First-principles data

- a-InGaZnO (In:Ga:Zn = 2:1:3), O atom (bonded to 1 In, 1 Ga and 2 Zn; 2.85 Å from the defect) at an O vacancy holding one H (charge +1; as H on metal; the missing O was bonded to 2 In and 1 Ga; nearest metals In at 2.1 Å, In at 2.3 Å, Ga at 2.7 Å, Zn at 3.0 Å and Ga at 3.2 Å): r2SCAN meta-GGA (remark: such values missed their lab check; a learned potential made the glass; includes a lasting rearrangement of the glass; the sign means little, as η is near 1) oxygen-17 quadrupolar coupling C_Q 2.06 MHz, electric-field-gradient (EFG) asymmetry η 0.95
- amorphous In-Ga oxide (In:Ga = 1:5), O atom (bonded to 1 In and 2 Ga; 2.78 Å from the defect) at an O vacancy holding one H (charge -1; as H on metal; the missing O was bonded to 1 In and 2 Ga; nearest metals Ga at 1.7 Å, In at 1.8 Å, Ga at 2.2 Å, Ga at 3.2 Å and Ga at 3.3 Å): HSE06 on r²SCAN geometries (remark: such values missed their lab check; a learned potential made the glass; metals trap two of the electrons, and in HSE06 such forms are almost never as stable as charge +1) oxygen-17 quadrupolar coupling C_Q 6.30 MHz
- amorphous In-Zn oxide (In:Zn = 1:5), O atom (bonded to 2 In and 1 Zn; to 3 In and 1 Zn without the defect; 3.02 Å from the defect) at an O vacancy (charge 0; the missing O was bonded to 1 In and 3 Zn; nearest metals Zn at 1.6 Å, Zn at 2.1 Å, Zn at 2.3 Å, In at 2.6 Å and Zn at 3.3 Å): r2SCAN meta-GGA (remark: such values missed their lab check; a learned potential made the glass) oxygen-17 quadrupolar coupling C_Q 3.88 MHz, electric-field-gradient (EFG) asymmetry η 0.24
- amorphous InGaZnO4 (cooled at 3 K/ps), O atom (bonded to 2 In and 1 Ga; 3.15 Å from the defect) at an O vacancy (charge +2; the missing O was bonded to 1 Ga and 2 Zn; nearest metals Zn at 2.2 Å, Ga at 2.7 Å, Zn at 2.8 Å, Zn at 3.0 Å and Ga at 3.5 Å): r2SCAN meta-GGA (remark: such values missed their lab check; a learned potential made the glass; includes a lasting rearrangement of the glass) oxygen-17 quadrupolar coupling C_Q 4.18 MHz, electric-field-gradient (EFG) asymmetry η 0.70
- amorphous Ga2O3, O atom (bonded to 3 Ga; 2.96 Å from the defect) at an O vacancy (charge 0; the missing O was bonded to 3 Ga; nearest metals Ga at 1.4 Å, Ga at 1.8 Å, Ga at 2.2 Å, Ga at 2.8 Å and Ga at 3.0 Å): r2SCAN meta-GGA (remark: such values missed their lab check; a learned potential made the glass) oxygen-17 quadrupolar coupling C_Q 5.32 MHz, electric-field-gradient (EFG) asymmetry η 0.27
- gallium zinc oxide (amorphous, 1 Ga per 2 Zn), O atom (bonded to 1 Ga and 3 Zn; 3.61 Å from the defect) at interstitial H (charge +1; as a hydroxyl; nearest metals Zn at 2.3 Å, Zn at 2.4 Å, Ga at 2.5 Å, Zn at 2.5 Å and Zn at 2.5 Å): LAK on r²SCAN geometries (remark: such values missed their lab check; a learned potential made the glass; the sign means little, as η is near 1) oxygen-17 quadrupolar coupling C_Q -3.33 MHz
- indium zinc oxide (amorphous, 1 In per 2 Zn), O atom (bonded to 2 In and 2 Zn; 3.58 Å from the defect) at interstitial H (charge -1; as H on metal; nearest metals Zn at 1.6 Å, In at 1.8 Å, Zn at 2.4 Å, Zn at 2.9 Å and Zn at 3.1 Å): r2SCAN meta-GGA (remark: such values missed their lab check; a learned potential made the glass; usually not the lowest form at this charge) oxygen-17 quadrupolar coupling C_Q -3.29 MHz, electric-field-gradient (EFG) asymmetry η 0.68
- indium zinc oxide (amorphous, 2 In per 1 Zn), O atom (bonded to 3 In and 1 Zn; 3.27 Å from the defect) at interstitial H (charge -1; as H on metal; nearest metals Zn at 1.6 Å, Zn at 2.2 Å, Zn at 2.7 Å, In at 2.8 Å and Zn at 3.0 Å): LAK on r²SCAN geometries (remark: such values missed their lab check; a learned potential made the glass; usually not the lowest form at this charge; includes a lasting rearrangement of the glass; the sign means little, as η is near 1) oxygen-17 quadrupolar coupling C_Q -1.82 MHz
- gallium zinc oxide (amorphous, 1 Ga per 1 Zn), O atom (bonded to 1 Ga and 3 Zn; 3.52 Å from the defect) at an O vacancy holding two H (charge 0; as two H on metals; the missing O was bonded to 2 Ga and 1 Zn; nearest metals Ga at 1.7 Å, Ga at 2.9 Å, Ga at 3.1 Å, Zn at 3.6 Å and Ga at 3.7 Å): LAK on r²SCAN geometries (remark: such values missed their lab check; a learned potential made the glass; includes a lasting rearrangement of the glass) oxygen-17 quadrupolar coupling C_Q -3.35 MHz
- a-InGaZnO (In:Ga:Zn = 2:3:1), O atom (bonded to 1 In, 1 Ga and 2 Zn at 1.87 to 2.38 Å), non-defective cell, melt-quench realization 4: r2SCAN meta-GGA (remark: such values missed their lab check; a learned potential made the glass) oxygen-17 quadrupolar coupling C_Q -2.65 MHz, electric-field-gradient (EFG) asymmetry η 0.56
- a-InGaZnO (In:Ga:Zn = 1:1:2), O atom (bonded to 1 In, 1 Ga and 1 Zn; 1.99 Å from the defect) at interstitial H (charge -1; as a hydroxyl; nearest metals Zn at 2.4 Å, Zn at 2.4 Å, Zn at 2.5 Å, Zn at 2.8 Å and In at 2.9 Å): HSE06 on r²SCAN geometries (remark: such values missed their lab check; a learned potential made the glass; it may ionize in a larger cell; metals trap two of the electrons, and in HSE06 such forms are almost never as stable as charge +1; includes a lasting rearrangement of the glass) oxygen-17 quadrupolar coupling C_Q 4.83 MHz
- gallium zinc oxide (amorphous, 1 Ga per 5 Zn), O atom (bonded to 5 Zn; 3.70 Å from the defect) at interstitial H (charge -1; as a hydroxyl; nearest metals Ga at 2.4 Å, Zn at 2.6 Å, Zn at 2.7 Å, Zn at 2.8 Å and Zn at 2.8 Å): LAK on r²SCAN geometries (remark: such values missed their lab check; a learned potential made the glass; metals trap two of the electrons, and in HSE06 such forms are almost never as stable as charge +1; includes a lasting rearrangement of the glass) oxygen-17 quadrupolar coupling C_Q 2.32 MHz